Computed values

DD-PBE0 run on F on O's site in amorphous In-Zn oxide (In:Zn = 1:5), at an O site originally bonded to Zn at 1.98 Å, In at 2.09 Å, In at 2.10 Å, Fermi level at the conduction band minimum, against ½F2 and ½O2 (remark: a learned potential made the glass; not checked against measurements; one site in one model; includes a lasting rearrangement of the glass) finished: formation energy (charge -1) = -0.91 eV
HSE06 (relaxed in HSE06) run on O_i in a-In-Zn-O (In:Zn = 1:1), at a site where it rests at charge 0 as a peroxide ion, with O bonded to Zn at 2.08 Å, In at 2.18 Å, and O bonded to Zn at 1.96 Å, In at 2.19 Å, Zn at 2.36 Å, Fermi level at the conduction band minimum, against ½O2 (remark: a learned potential made the glass; not checked against measurements, and a related check on crystals missed; one site in one model) finished: formation energy (charge 0) = 1.01 eV, formation energy (charge -1) = 0.69 eV, formation energy (charge -2) = -0.39 eV
HSE06 (relaxed in HSE06) run on F dopant at the O site of amorphous In-Ga-O with cation ratio In:Ga = 2:1, mean over sites, EF = E_CBM, vs. ½F2 and ½O2 (remark: a learned potential made the glass; not checked against measurements; some of its traps are shallow in r2SCAN, and may ionise in a larger cell) finished: formation energy (charge -1) = 1.18 eV
r2SCAN+rVV10//rev-vdW-DF2 run on CH3CH(CH2)NCHCNC(CH2)CH2 adsorbed on Ni-terminated δ-Ni2Si(100) (axes b < a < c) (remark: the same calculation in rev-vdW-DF2 missed its lab check) finished: formation energy (against CH4(g), NH3(g) and H2(g)) = 9.39 eV
r2SCAN+rVV10//rev-vdW-DF2 run on Ru(CH3NC(CH2)NCH3)(Me-amd) adsorbed on Ru(10-11), Me-amd: N,N'-dimethylacetamidinate (remark: the same calculation in rev-vdW-DF2 missed its lab check) finished: formation energy (against Ru(s), CH4(g), NH3(g) and H2(g)) = 6.06 eV
HISS run on interstitial O in amorphous In-Ga-Zn oxide (In:Ga:Zn = 2:3:1), at a site where it rests at charge 0 as a peroxide ion, with O bonded to Ga at 1.94 Å, In at 2.12 Å, and O bonded to Ga at 2.00 Å, In at 2.61 Å, Fermi level at the conduction band minimum, against ½O2 (remark: a learned potential made the glass; not checked against measurements, and a related check on crystals missed; a single hole may be bound too weakly; one site in one model; includes a lasting rearrangement of the glass) finished: formation energy (charge -1) = -0.30 eV
rev-vdW-DF2 run on Rh(111) with adsorbed CF3C(O)2CHC(CF3)O (remark: this method missed its lab check) finished: formation energy (against H2O(g), CH4(g), HF(g) and H2(g)) = 9.32 eV
r2SCAN+rVV10//rev-vdW-DF2 run on CH2 adsorbed on the Hf/N termination of HfN(100) (remark: the same calculation in rev-vdW-DF2 missed its lab check; the program warned about an electronic state) finished: formation energy (against CH4(g) and H2(g)) = 0.86 eV
DD-PBE0 run on one added water molecule (whole or as two hydroxyls) in amorphous In-Ga oxide (In:Ga = 3:1), at a site beside a void where it rests at charge 0 as two hydroxyls, with O bonded to Ga at 1.94 Å, In at 2.18 Å, and O bonded to In at 2.21 Å, In at 2.23 Å, Fermi level at the conduction band minimum, against water vapour (remark: a learned potential made the glass; not checked against measurements, and a related check on crystals missed; without dispersion; one site in one model) finished: formation energy (charge 0) = -1.05 eV
rev-vdW-DF2 run on Cu(111) with adsorbed NCHO (remark: this method missed its lab check) finished: formation energy (against NH3(g), CH4(g), H2O(g) and H2(g)) = 2.44 eV
rev-vdW-DF2 run on Al(CH3CH(CH2)CH3)2 adsorbed on Al-terminated γ-TiAl(110) (remark: this method missed its lab check; some starts fell apart, so it may be short-lived) finished: formation energy (against Al(s), CH4(g) and H2(g)) = 3.96 eV
RPBE//rev-vdW-DF2 run on SiHF2 adsorbed on Ru/Si-terminated CsCl-type RuSi(110) (remark: the same calculation in rev-vdW-DF2 missed its lab check) finished: formation energy (against HF(g), SiH4(g) and H2(g)) = -3.02 eV
HSE06 (relaxed in HSE06) run on V_O defect in amorphous In-Zn oxide, In/Zn = 1/3, mean over sites, EF = Ec, versus ½O2 (remark: a learned potential made the glass; not checked against measurements) finished: formation energy (charge +2) = 2.87 eV
rev-vdW-DF2 run on CH3C adsorbed at the (011) face of PtSi with Si termination (axis convention b < a < c) (remark: this method missed its lab check; the surface itself rearranges) finished: formation energy (against CH4(g) and H2(g)) = 2.44 eV
rev-vdW-DF2 run on AlH(acac) adsorbed on Al/Ni-terminated NiAl(110), acac: acetylacetonate (remark: this method missed its lab check) finished: formation energy (against Al(s), CH4(g), H2O(g) and H2(g)) = 2.44 eV
RPBE//rev-vdW-DF2 run on PF2 on the Si-terminated (110) surface of Mo5Si3 (remark: the same calculation in rev-vdW-DF2 missed its lab check) finished: formation energy (against HF(g), PH3(g) and H2(g)) = -1.74 eV
r2SCAN+rVV10//rev-vdW-DF2 run on Ir(211) with adsorbed CHC(O)CCO (remark: the same calculation in rev-vdW-DF2 missed its lab check) finished: formation energy (against CH4(g), H2O(g) and H2(g)) = 5.61 eV
rev-vdW-DF2 run on Mo(C6H6) adsorbed on Si-terminated Mo3Si(110) (remark: this method missed its lab check) finished: formation energy (against Mo(s), CH4(g) and H2(g)) = 5.19 eV
DD-PBE0 run on molecular N2 interstitial defect in a-Ga2O3, at a void-edge site hosting molecular N2 at q = 0, neither N coordinated to a metal, EF = EC, N2 gas reference (remark: a learned potential made the glass; not checked against measurements; without dispersion; one site in one model) finished: formation energy (charge 0) = 1.64 eV
r2SCAN run on F_i in a-In-Ga-Zn-O (In:Ga:Zn = 2:1:3), at a site where it rests at charge -1 as a fluoride ion, with F bonded to Zn at 1.99 Å, Zn at 2.00 Å, Zn at 2.34 Å, Zn at 2.36 Å, Fermi level at the conduction band minimum, against ½F2 (remark: a learned potential made the glass; not checked against measurements; one site in one model; includes a lasting rearrangement of the glass) finished: formation energy (charge -1) = -2.81 eV
HISS run on Cl_O in a-InGaZnO4, mean over sites, EF = E_CBM, vs. ½Cl2 and ½O2 (remark: a learned potential made the glass; not checked against measurements) finished: formation energy (charge +1) = 2.23 eV
HISS run on F_i in a-In-Ga-Zn-O (In:Ga:Zn = 3:1:1), site where it relaxes to a fluoride ion in the -1 charge state, d(F–In) = 2.16, 2.25, 2.49 Å, EF = EC, μ_F = ½E(F2) (remark: a learned potential made the glass; not checked against measurements; one site in one model) finished: formation energy (charge -1) = -3.87 eV
r2SCAN+rVV10//rev-vdW-DF2 run on SiH2SiH2 adsorbed on Si-terminated hexagonal MoSi2(10-11) (remark: the same calculation in rev-vdW-DF2 missed its lab check; some starts fell apart, so it may be short-lived) finished: formation energy (against SiH4(g) and H2(g)) = -1.43 eV
RPBE//rev-vdW-DF2 run on BC adsorbed on the Ni/Si termination of NiSi(111) (remark: the same calculation in rev-vdW-DF2 missed its lab check) finished: formation energy (against BH3(g), CH4(g) and H2(g)) = 1.43 eV
RPBE//rev-vdW-DF2 run on Ta(NH)I2 adsorbed on N-terminated ε-TaN(10-11) (remark: the same calculation in rev-vdW-DF2 missed its lab check) finished: formation energy (against Ta(s), HI(g), NH3(g) and H2(g)) = -4.54 eV
HISS run on O_i in a-In-Zn-O (In:Zn = 5:1), at a site where it rests at charge 0 as a peroxide ion, with O bonded to In at 2.24 Å, In at 2.26 Å, In at 2.48 Å, and O bonded to Zn at 1.99 Å, In at 2.16 Å, In at 2.47 Å, Fermi level at the conduction band minimum, against ½O2 (remark: a learned potential made the glass; not checked against measurements, and a related check on crystals missed; one site in one model) finished: formation energy (charge 0) = 0.49 eV, formation energy (charge -2) = -1.37 eV
DD-PBE0 run on F_i in a-In-Ga-Zn-O (In:Ga:Zn = 10:1:1), site where it relaxes to a fluoride ion in the -1 charge state, d(F–In) = 2.19, 2.28, 2.32 Å, EF = EC, μ_F = ½E(F2) (remark: a learned potential made the glass; not checked against measurements; one site in one model) finished: formation energy (charge -1) = -2.62 eV
optB88-vdW//rev-vdW-DF2 run on Mo(111) with adsorbed CH (remark: the same calculation in rev-vdW-DF2 missed its lab check) finished: formation energy (against CH4(g) and H2(g)) = 0.63 eV
r2SCAN run on Ti replacing Hf near the interface of an amorphous HfO2 layer on amorphous SiO2, 0.4 Å into the amorphous HfO2 from interface 2, at a site bonded to 7 O, Fermi level at the VBM of amorphous HfO2, against hcp Ti and hcp Hf (remark: one site in one model; not checked against measurements) finished: formation energy (charge 0) = 1.68 eV, formation energy (charge -2) = 8.30 eV
optB88-vdW//rev-vdW-DF2 run on SiH2F on the Si-terminated (10-12) surface of TaSi2 (remark: the same calculation in rev-vdW-DF2 missed its lab check) finished: formation energy (against HF(g), SiH4(g) and H2(g)) = -1.98 eV
rev-vdW-DF2 run on Ti(cyclo[CCHCHCHCH])(CH3)2Cp adsorbed on Si-terminated C49-TiSi2(021) (axes a < c < b) (remark: this method missed its lab check) finished: formation energy (against Ti(s), CH4(g) and H2(g)) = 10.49 eV
DD-PBE0 run on interstitial O2 molecule in a-InGaZnO of composition In:Ga:Zn = 2:1:2, referenced to O2 gas with the Fermi level at the bottom of the conduction band, in the configuration beside a void that for defect charge 0 is triplet O2, one oxygen atom bonded to no metal and the other to zinc at 2.44 Å (remark: a learned potential made the glass; not checked against measurements, and a related check on crystals missed; without dispersion; one site in one model) finished: formation energy (charge 0) = 1.09 eV